{"compound": "tetragonal potassium hexabromopalladate", "space_group": "#87", "method": "HSE06", "calculated band gap [eV]": 1.57}
{"compound": "hexagonal Zn2GeMo2O8", "space_group": "#185", "method": "r2SCAN", "density [g/cm³]": 6.21, "energy above competing phases [meV/atom]": 9, "cohesive energy [eV/atom]": 5.05}
{"compound": "trigonal RbLiZnSe2", "space_group": "#156", "method": "r2SCAN+rVV10", "magnetic moment [μB/atom]": 0.00}
{"compound": "monoclinic NaBaInAs2", "space_group": "#12", "method": "HSE06", "volume [Å³/atom]": 30.2}
{"compound": "K2CdO2", "space_group": "Pbcn", "method": "GW (G0W0@r2SCAN)", "calculated band gap [eV]": 3.27}
{"compound": "rhombohedral AlSn2TaO6", "space_group": "#160", "method": "a calculation of effective masses (r2SCAN on HSE06's structure, without spin-orbit coupling)", "hole mass in the lightest direction [mₑ]": 0.66, "hole mass in the heaviest direction [mₑ]": 0.83, "holes' distance to the next band at their edge [eV]": 0.63, "electrons' least distance to the next band, among the states near their edge [eV]": 0.98, "holes' least distance to the next band, among the states near their edge [eV]": 0.38, "distance from the electrons' edge to the other spin's [eV]": 0.00}
{"compound": "Rb2InAlF6", "space_group": "P-1", "method": "r2SCAN+rVV10", "magnetic moment [μB/atom]": 0.00}
{"compound": "monoclinic La4BiO4(SO4)(OH)S2", "space_group": "#6", "method": "r2SCAN", "density [g/cm³]": 5.59, "cohesive energy [eV/atom]": 5.65}
{"compound": "orthorhombic Na2PdTe2", "space_group": "#36", "method": "r2SCAN, of the electrons alone", "refractive index": 3.001, "birefringence": 1.319}
{"compound": "monoclinic PdZrCl6", "space_group": "#12", "method": "HSE06+D3", "calculated least direct gap [eV]": 3.10, "density [g/cm³]": 3.35, "energy above competing phases [meV/atom]": 49}
{"compound": "orthorhombic HfPtGe", "space_group": "#62", "method": "r2SCAN+D4", "formation energy [eV/atom]": -0.96}
{"compound": "monoclinic neptunium trisulfide", "space_group": "#11", "method": "time-dependent LDA", "main peak of electron energy loss by TDDFT [eV]": 19.7}
{"compound": "Cs3Tl3WO6", "space_group": "R3", "method": "r2SCAN", "calculated band gap [eV]": 2.66}
{"compound": "monoclinic Li2CS3", "space_group": "#15", "method": "r2SCAN", "formation energy [eV/atom]": -0.58}
{"compound": "orthorhombic YCuSi2", "space_group": "#63", "method": "r2SCAN, for the best-conducting or the mean polarisation", "energy of the lowest plasmon for the best-conducting or the mean polarisation [eV]": 16.47}
{"compound": "Rb3CuTiO4", "space_group": "C2/m", "method": "r2SCAN", "formation energy [eV/atom]": -2.06}